Task: estimate the BLYP result for AlGa3Sb2PN (Pm) (remark: doubtful: it includes the strain energy of another functional's geometry).
Answer: formation energy -0.2 eV/atom

Task: estimate the vdW-DF2 result for CdSnZn2Te4 (I-4).
Answer: formation energy -0.4 eV/atom

Q: What does DFT-HSE06 give for Ga3In5Sb8 (R3m)?
A: The formation energy is -0.2 eV/atom.

Q: What does rVV10 give for Ga3AlPN3 (Pm) (remark: doubtful: it includes the strain energy of another functional's geometry)?
A: The formation energy is -0.5 eV/atom.

Q: What does MACE-MPA-0 (machine-learned potential) give for lithium tellurite (Li2TeO3) (P321)?
A: The formation energy is -1.6 eV/atom.

Task: estimate the BEEF-vdW result for AlRuY (P-6m2).
Answer: formation energy -0.4 eV/atom

Q: What does LAK give for Na5NCl2 (R-3m) (remark: doubtful: it includes the strain energy of another functional's geometry)?
A: The formation energy is -1.0 eV/atom.

Task: estimate the DFT-HSE06 result for Rh3Ta (P63/mmc).
Answer: formation energy -0.8 eV/atom

Task: estimate the DFT (LDA) result for SnHfSi2O8 (Cmm2) (remark: doubtful: it includes the strain energy of another functional's geometry).
Answer: formation energy -2.9 eV/atom

Task: estimate the DFT-r2SCAN result for AlSrF6 (Fm-3m).
Answer: formation energy -3.4 eV/atom

Q: What does DFT-r2SCAN give for ZnPt2ScSr (I-4m2)?
A: The formation energy is -1.0 eV/atom.

Task: estimate the DFT-r2SCAN result for SnInBr3 (C2/m).
Answer: formation energy -0.9 eV/atom

Q: What does DFT-r2SCAN give for NbPt (P4/mmm)?
A: The formation energy is -0.7 eV/atom.

Q: What does optB88-vdW give for TiMo5Ge2 (P-4m2)?
A: The formation energy is -0.2 eV/atom.

Q: What does DFT-r2SCAN give for NbMoSi4C6 (P3m1)?
A: The formation energy is 0.0 eV/atom.

Measurements on BaN6 (P21/m) find a formation enthalpy of -22.3 kJ/mol (298.15 K).
Q: What does DFT (LDA) give for BaN6 (Fddd)?
A: The formation energy is -0.5 eV/atom.

Task: estimate the DFT (LDA) result for LuLaSi2O7 (C2) (remark: doubtful: it includes the strain energy of another functional's geometry).
Answer: formation energy -3.6 eV/atom

Q: What does DFT-PBEsol give for MgZn3S4 (Amm2)?
A: The formation energy is -1.0 eV/atom.

Q: What does DFT-PBEsol give for Zr3MgC (Pm-3m)?
A: The formation energy is -0.4 eV/atom.

Task: estimate the SG4 result for InGa3As4 (P-43m).
Answer: formation energy -0.2 eV/atom

Q: What does PET-MAD-S 1.6 (machine-learned potential) give for Pb3BaTe4 (Cmmm)?
A: The formation energy is -0.9 eV/atom.

Q: What does RPA@PBEsol give for NiPd (Pm-3m) (remark: doubtful: it includes the strain energy of another functional's geometry)?
A: The formation energy is 0.0 eV/atom.

Q: What does AM05 give for In2Au2Ca (I4/mmm) (remark: doubtful: it includes the strain energy of another functional's geometry)?
A: The formation energy is -0.4 eV/atom.

Task: estimate the SevenNet-0 (machine-learned potential) result for NbLi3Se2Te2 (Cmm2).
Answer: formation energy -0.8 eV/atom

Task: estimate the rVV10 result for InYBr6 (C2).
Answer: formation energy -1.6 eV/atom

Q: What does DFT-PBEsol give for BeBaPH (P3m1)?
A: The formation energy is -0.7 eV/atom.

Q: What does DFT-PBEsol give for BaCuIn3 (I-4m2)?
A: The formation energy is -0.3 eV/atom.

Q: What does DFT-PBEsol give for SnLa4P (P4/mmm)?
A: The formation energy is -0.7 eV/atom.

Task: estimate the SevenNet-0 (machine-learned potential) result for AuNiTi2 (P4mm).
Answer: formation energy -0.4 eV/atom

Task: estimate the PET-MAD-S 1.6+D3(BJ) (machine-learned potential) result for TeAsBr (P3m1).
Answer: formation energy -0.3 eV/atom

Task: estimate the DFT (LDA) result for AlZnMgCa (F-43m).
Answer: formation energy -0.2 eV/atom

Q: What does DFT-PBEsol give for Be3HgS2Se2 (Cmm2)?
A: The formation energy is -0.7 eV/atom.